Calculations on PbS in Fm-3m (on the lattice of BaS) with HSE06@PBE yield a calculated smallest direct gap of 1.435 eV. When unstrained PbS (rocksalt, Fm-3m) is measured, the smallest direct gap is 0.41 eV (300 K).

Calculations on ordered GaP<sub>0.75</sub>As<sub>0.25</sub> in Amm2 (uniaxially strained by +2.25% along [100]) with GGA-PBEsol yield a lowest optical phonon at the zone centre (negative if imaginary) of 67.06 cm⁻¹.